## ordered Hf0.5Zr0.5GeO4 [#3], -0.5% biaxial strain in the (100) plane
GGA-PBE results
E_strain: 0.382 meV atom⁻¹
mean biaxial stress (tension positive): -0.977 GPa

## CdHgZn3S5 [R3m], -0.8% biaxial strain in the (0001) plane
Stillinger-Weber (force field) results
E_strain: 1.233 meV atom⁻¹
mean biaxial stress (tension positive): -1.134 GPa

## niobium tungsten silicide NbWSi4 [#38], +2.4% biaxial strain in the (010) plane, other dimensions held
r²SCAN results
remark: doubtful
E_strain: 20.86 meV atom⁻¹

## NaLiW2O4 [C2/m], +1.5% uniaxial strain along [010]
GGA-PBEsol results
remark: doubtful
E_strain: 2.454 meV atom⁻¹

## AgCsF3 perovskite, +3% biaxial strain in the (001) plane
MACE-MPA-0 (machine-learned potential) results
E_strain: 2.708 meV atom⁻¹
mean biaxial stress (tension positive): 0.666 GPa

## zinc sulfide [#156], -2.4% biaxial strain in the (0001) plane
Stillinger-Weber (force field) results
E_strain: 10.07 meV atom⁻¹
mean biaxial stress (tension positive): -4.049 GPa

## wurtzite indium antimonide [#186], +0.5% biaxial strain in the (11-20) plane
GGA-PBE results
E_strain: 0.372 meV atom⁻¹
mean biaxial stress (tension positive): 0.343 GPa

## B4 zinc oxide, +1.6% uniaxial strain along [1-100], other dimensions held
r²SCAN+D3(BJ)-ATM results
E_strain: 1.970 meV atom⁻¹
applied uniaxial stress (σ > 0 for tension): 3.356 GPa

## hafnium(IV) nitride [#220], +2.4% biaxial strain in the (001) plane
GGA-PBEsol results
E_strain: 4.176 meV atom⁻¹
mean biaxial stress (tension positive): 2.329 GPa

## ordered Sc0.6Ga0.4N [#139], +3% biaxial strain in the (100) plane
PET-MAD-S 1.6 (machine-learned potential) results
E_strain: 27.40 meV atom⁻¹
mean biaxial stress (tension positive): 13.17 GPa

## strontium zinc nitride SrZn2N2 [#10], +1.6% uniaxial strain along [100], other dimensions held
PET-MAD-S 1.6 (machine-learned potential) results
E_strain: 1.510 meV atom⁻¹
applied uniaxial stress (σ > 0 for tension): 2.011 GPa

## magnesium cadmium zinc selenide MgCd2Zn3Se6 [#157], +2.4% uniaxial strain along [1-100], other dimensions held
PET-OMAD-S+D3(BJ) (machine-learned potential) results
E_strain: 3.451 meV atom⁻¹
applied uniaxial stress (σ > 0 for tension): 1.888 GPa

## MnFeCoSn [F-43m], -0.75% uniaxial strain along [110]
PET-OMat-S (machine-learned potential) results
E_strain: 0.443 meV atom⁻¹
applied uniaxial stress (σ > 0 for tension): -1.433 GPa

## Ag3Cu4Al3 intermetallic [#156], +4.5% biaxial strain in the (0001) plane, other dimensions held
PET-MAD-S 1.6 (machine-learned potential) results
E_strain: 38.53 meV atom⁻¹
mean biaxial stress (tension positive): 8.374 GPa

## NaMnVF6 [P42nm], -0.5% biaxial strain in the (001) plane
CHGNet 0.3.0 (machine-learned potential) results
E_strain: 0.175 meV atom⁻¹
mean biaxial stress (tension positive): -0.431 GPa

## WMoN2 [Pmm2], -3.6% uniaxial strain along [001]
MACE-MPA-0 (machine-learned potential) results
E_strain: 22.80 meV atom⁻¹
applied uniaxial stress (σ > 0 for tension): -21.37 GPa